Simulation summary

We ran r²SCAN ΔSCF on r²SCAN+rVV10 geometries on an N atom (in C8H24N4Ta; bonded to 2 C and Ta) of the adsorbed product of the step Ta(NMe2)5 → Ta(NMe2)4* + NMe2* on clean Ru(0001) (adsorbate coverage of 0.99 per nm²) (remark: not checked against measurements; the product may have lower forms) and found that its initial-state part of the N 1s shift (relative to N bonded to 2 C and Ta in gaseous Ta(NMe2)5, the mean over its unlike such atoms, after adding the adsorbate-free surface's work function) is 2.06 eV.
When an N atom (in N2O; bonded to N and O) of reacted N2O (turned into CH3N2O (with CH3 from the slab, on Si)) on α-cristobalite SiO2(101) with 4.9 Si-CH3 per nm² (coverage 0.61 per nm²) is calculated with r²SCAN ΔSCF on r²SCAN+rVV10 geometries (remark: not checked against measurements; other products may be lower), the initial-state part of the N 1s shift (relative to N bonded to N and O in gaseous N2O) is -3.12 eV.
When an N atom (bonded to 1 H at 1.02 Å and 3 Si at 1.79 to 1.91 Å; 3.4 Å from the defect's centre; 3.2 Å into the amorphous Si3N4 from the interface at the metal face (0001) of Al0.25Ga0.75N) at an N vacancy (charge 0; spin moment 1 μB; 3.4 Å into the amorphous Si3N4 from the interface at the metal face (0001) of Al0.25Ga0.75N) in a stack of Si3N4/Al0.25Ga0.75N (polar faces) is calculated with PBEsol ΔSCF on HSE06 geometries (remark: atoms' shifts narrowly missed their lab check; one small model of the interface; includes this model's interface dipole), the initial-state part of the N 1s shift (relative to the mean line inside the Al0.25Ga0.75N without the defect) is 1.41 eV and the final-state (screening) part of the N 1s shift (relative to the mean line inside the Al0.25Ga0.75N without the defect) is 0.84 eV.
When an N atom (in C2H6N; bonded to 2 C, and to Ti of the surface) of the adsorbed product of the step SiMe3(NMe2) → SiMe3* + NMe2* on clean TiN(100) (adsorbate coverage of 0.86 per nm²) is calculated with r²SCAN ΔSCF on r²SCAN+rVV10 geometries (remark: not checked against measurements; the product may have lower forms), the initial-state part of the N 1s shift (relative to N bonded to 2 C and Si in gaseous SiMe3(NMe2), after adding the adsorbate-free surface's work function) is -0.41 eV.
When an N atom (bonded to 2 C and Si) of intact adsorbed SiH(NMe2)3 on clean Si-Co-Si trilayer-terminated CoSi2(111) (adsorbate coverage of 0.91 per nm²) is calculated with r²SCAN ΔSCF on r²SCAN+rVV10 geometries (remark: not checked against measurements; at best metastable, as a reacted form is lower), the initial-state part of the N 1s shift (relative to N bonded to 2 C and Si in gaseous SiH(NMe2)3, after adding the adsorbate-free surface's work function) is 3.02 eV.
When an N atom (bonded to 2 C and Zr; one of 2 alike) of intact adsorbed Zr(NMe2)4 on clean NiAl(110) (adsorbate coverage of 1.08 per nm²) is calculated with r²SCAN ΔSCF on r²SCAN+rVV10 geometries (remark: not checked against measurements), the initial-state part of the N 1s shift (relative to N bonded to 2 C and Zr in gaseous Zr(NMe2)4, after adding the adsorbate-free surface's work function) is 1.65 eV.
When an N atom (in C6H18HfN3; bonded to 2 C and Hf) of the adsorbed product of the step Hf(NMe2)4 → Hf(NMe2)3* + NMe2* on clean Ir(111) (adsorbate coverage of 0.98 per nm²) is calculated with r²SCAN ΔSCF on r²SCAN+rVV10 geometries (remark: not checked against measurements; the product may have lower forms), the initial-state part of the N 1s shift (relative to N bonded to 2 C and Hf in gaseous Hf(NMe2)4, after adding the adsorbate-free surface's work function) is 2.17 eV.
We ran r²SCAN ΔSCF on r²SCAN+rVV10 geometries on an N atom (bonded to 2 C and Hf) of intact adsorbed HfCp(NMe2)3 on Mo(110), with half a layer of O in threefold hollows (2×1) (coverage 0.89 per nm²) (remark: not checked against measurements; at best metastable, as a reacted form is lower) and found that its initial-state part of the N 1s shift (relative to N bonded to 2 C and Hf in gaseous HfCp(NMe2)3, after adding the adsorbate-free surface's work function) is 1.67 eV.
When an N atom (bonded to 2 H and N) of intact adsorbed N2H4 on clean (100) surface of silicon with p(2×2) ordering of buckled dimers (adsorbate coverage of 0.85 per nm²) is calculated with r²SCAN ΔSCF on r²SCAN+rVV10 geometries (remark: not checked against measurements; at best metastable, as a reacted form is lower), the initial-state part of the N 1s shift (relative to N bonded to 2 H and N in gaseous N2H4) is 2.13 eV.